First-principles data

compound; symmetry; method; remark; result
tetragonal SrCu2GeSi; I4mm, No. 107; PET-OMat-S (machine-learned potential); -; "G_Hill 46.37 GPa; Young's modulus E in the Hill approximation 115.6 GPa; elastic modulus C11 148.4 GPa; elastic modulus C12 21.47 GPa; elastic modulus C13 52.93 GPa; elastic modulus C33 132.3 GPa"
rhombohedral Sn2GeSi7; R3m, No. 160; PBEsol; -; "G_Hill 44.52 GPa; Young's modulus E in the Hill approximation 111.3 GPa; elastic modulus C11 134.7 GPa; elastic modulus C12 47.60 GPa; elastic modulus C13 36.44 GPa; elastic modulus C33 158.4 GPa"
tetragonal InMg5; P4/mmm, No. 123; PET-OMAD-S (machine-learned potential); -; "G_Hill 17.36 GPa; Young's modulus E in the Hill approximation 45.50 GPa; elastic modulus C11 67.06 GPa; elastic modulus C12 24.10 GPa; elastic modulus C13 29.06 GPa; elastic modulus C33 62.04 GPa"
monoclinic As4Se5; P21/m, No. 11; rVV10; -; "G_Hill 8.76 GPa; Young's modulus E in the Hill approximation 22.76 GPa; isotropic Poisson ratio (VRH) 0.299"
monoclinic Sr4MnCuO6; C2/m, No. 12; CHGNet 0.3.0 (machine-learned potential); -; "G_Hill 40.08 GPa; Young's modulus E in the Hill approximation 104.8 GPa; maximum phonon frequency at Γ (simulation cell) 537.1 cm-1; energy relative to the composition-weighted average of Sr2CuO3 and Sr2MnO3 in their Immm forms -13.76 meV/atom; isotropic Poisson ratio (VRH) 0.308; polycrystalline P-wave velocity 5.304 km s⁻¹"
orthorhombic Ra2Be4As3P; Amm2, No. 38; PBEsol; -; "G_Hill 45.97 GPa; Young's modulus E in the Hill approximation 111.5 GPa; maximum phonon frequency at Γ (simulation cell) 526.0 cm-1; energy relative to the composition-weighted average of RaBe2P2 and RaBe2As2 in their I4/mmm forms 1.839 meV/atom; isotropic Poisson ratio (VRH) 0.212; polycrystalline P-wave velocity 4.455 km s⁻¹"
cubic LiScIrSb; F-43m, No. 216; MACE-MPA-0 (machine-learned potential); -; "G_Hill 68.46 GPa; Young's modulus E in the Hill approximation 178.9 GPa; elastic modulus C11 211.1 GPa; elastic modulus C12 125.9 GPa; elastic modulus C44 94.05 GPa; isotropic Poisson ratio (VRH) 0.307"
Sc4S4TeSe; C2/m; PET-MAD-S 1.6 (machine-learned potential); -; "G_Hill 33.54 GPa; Young's modulus E in the Hill approximation 83.05 GPa; isotropic Poisson ratio (VRH) 0.238; polycrystalline P-wave velocity 5.251 km s⁻¹; aggregate shear-wave velocity VS 3.078 km s⁻¹; Debye temperature from elastic constants 351.5 K"
tetragonal TiV2Sb; P42/mmc, No. 131; SevenNet-0 (machine-learned potential); -; "G_Hill 50.96 GPa; Young's modulus E in the Hill approximation 137.6 GPa; elastic modulus C11 257.2 GPa; elastic modulus C12 124.2 GPa; elastic modulus C13 105.2 GPa; elastic modulus C33 208.0 GPa"
tetragonal LiAgAl2Se4; I-4, No. 82; PET-MAD-S 1.6 (machine-learned potential); -; "G_Hill 19.57 GPa; Young's modulus E in the Hill approximation 51.37 GPa; elastic modulus C11 63.63 GPa; elastic modulus C12 34.09 GPa; elastic modulus C13 38.82 GPa; elastic modulus C33 60.04 GPa"
Ti2ZnAl3; Cmmm; PET-OMat-S (machine-learned potential); -; "G_Hill 75.20 GPa; Young's modulus E in the Hill approximation 180.8 GPa; isotropic Poisson ratio (VRH) 0.202; polycrystalline P-wave velocity 6.865 km s⁻¹; aggregate shear-wave velocity VS 4.195 km s⁻¹; Debye temperature from elastic constants 551.0 K"
rhombohedral KLu2FeO6; R-3, No. 148; r2SCAN; -; "G_Hill 48.46 GPa; Young's modulus E in the Hill approximation 122.4 GPa; elastic modulus C11 192.1 GPa; elastic modulus C12 73.74 GPa; elastic modulus C13 23.18 GPa; elastic modulus C33 162.0 GPa"
tetragonal FeGa2Te4; P-42m, No. 111; MACE-MPA-0 (machine-learned potential); not the ground state; "G_Hill 17.83 GPa; Young's modulus E in the Hill approximation 45.54 GPa; elastic modulus C11 49.90 GPa; elastic modulus C12 26.24 GPa; elastic modulus C13 27.01 GPa; elastic modulus C33 45.76 GPa"
rhombohedral Hf3Te2Se; R32, No. 155; LDA; -; "G_Hill 72.04 GPa; Young's modulus E in the Hill approximation 181.6 GPa; elastic modulus C11 176.4 GPa; elastic modulus C12 76.53 GPa; elastic modulus C13 106.2 GPa; elastic modulus C33 229.7 GPa"
trigonal Pt3Mg2Cu; P-3m1, No. 164; MACE-MPA-0 (machine-learned potential); -; "G_Hill 46.58 GPa; Young's modulus E in the Hill approximation 125.8 GPa; elastic modulus C11 211.6 GPa; elastic modulus C12 98.19 GPa; elastic modulus C13 100.5 GPa; elastic modulus C33 247.5 GPa"
ScZrP2; R-3m; MACE-MPA-0 (machine-learned potential); -; "G_Hill 82.32 GPa; Young's modulus E in the Hill approximation 197.3 GPa; elastic modulus C11 216.1 GPa; elastic modulus C12 44.27 GPa; elastic modulus C13 67.84 GPa; elastic modulus C33 189.9 GPa"
orthorhombic RuAsP; Pmn21, No. 31; PET-OMat-S+D3(BJ) (machine-learned potential); -; "G_Hill 119.1 GPa; Young's modulus E in the Hill approximation 291.8 GPa; isotropic Poisson ratio (VRH) 0.225; polycrystalline P-wave velocity 6.720 km s⁻¹; aggregate shear-wave velocity VS 4.001 km s⁻¹; Debye temperature from elastic constants 530.0 K"
tetragonal CdSiN2; I-42d, No. 122; PBEsol; -; "G_Hill 91.06 GPa; Young's modulus E in the Hill approximation 235.3 GPa; elastic modulus C11 294.1 GPa; elastic modulus C12 129.9 GPa; elastic modulus C13 156.5 GPa"
rhombohedral sodium hexafluoroarsenate(V); R-3, No. 148; PBEsol; -; "G_Hill 8.35 GPa; Young's modulus E in the Hill approximation 19.23 GPa; elastic modulus C11 18.20 GPa; elastic modulus C12 -2.10 GPa; elastic modulus C13 8.90 GPa"
orthorhombic Sc4Pd4Ag3Au; Imm2, No. 44; PET-MAD-S 1.6 (machine-learned potential); -; "G_Hill 39.82 GPa; Young's modulus E in the Hill approximation 105.8 GPa; maximum phonon frequency at Γ (simulation cell) 239.3 cm-1; energy relative to the composition-weighted average of ScPdAg and ScPdAu in their I4mm forms -3.655 meV/atom; isotropic Poisson ratio (VRH) 0.329; polycrystalline P-wave velocity 4.202 km s⁻¹"
NbIrGe; P-6m2; MACE-MPA-0 (machine-learned potential); -; "G_Hill 64.38 GPa; Young's modulus E in the Hill approximation 178.8 GPa; elastic modulus C11 357.1 GPa; elastic modulus C12 281.1 GPa; elastic modulus C13 165.5 GPa; elastic modulus C33 478.0 GPa"
rhombohedral C3Si5Ge8; R3m, No. 160; PET-OMAD-S (machine-learned potential); -; "G_Hill 55.60 GPa; Young's modulus E in the Hill approximation 139.5 GPa; elastic modulus C11 162.6 GPa; elastic modulus C12 49.86 GPa; elastic modulus C13 54.73 GPa; elastic modulus C33 215.4 GPa"
LiScAgAl; F-43m; PBEsol; -; "G_Hill 53.27 GPa; Young's modulus E in the Hill approximation 131.4 GPa; elastic modulus C11 120.8 GPa; elastic modulus C12 62.75 GPa; elastic modulus C44 79.88 GPa; isotropic Poisson ratio (VRH) 0.233"
rhombohedral Zn5S3SeTe; R3m, No. 160; Stillinger-Weber (force field); -; "G_Hill 35.14 GPa; Young's modulus E in the Hill approximation 94.39 GPa; elastic modulus C11 170.1 GPa; elastic modulus C12 86.24 GPa; elastic modulus C13 67.32 GPa; elastic modulus C33 132.2 GPa"
tetragonal CaHfV2O8; I-4m2, No. 119; PBEsol; -; "G_Hill 55.93 GPa; Young's modulus E in the Hill approximation 149.0 GPa; elastic modulus C11 264.8 GPa; elastic modulus C12 56.21 GPa; elastic modulus C13 91.61 GPa"
trigonal MgHg5S3Se3; P3m1, No. 156; PET-MAD-S 1.6+D3(BJ) (machine-learned potential); -; "G_Hill 13.82 GPa; Young's modulus E in the Hill approximation 38.14 GPa; elastic modulus C11 71.03 GPa; elastic modulus C12 45.94 GPa; elastic modulus C13 38.88 GPa; elastic modulus C33 86.02 GPa"
trigonal CsZnInCl6; P312, No. 149; PBEsol; -; "G_Hill 7.35 GPa; Young's modulus E in the Hill approximation 19.47 GPa; elastic modulus C11 35.93 GPa; elastic modulus C12 16.51 GPa; elastic modulus C13 11.81 GPa; elastic modulus C33 21.98 GPa"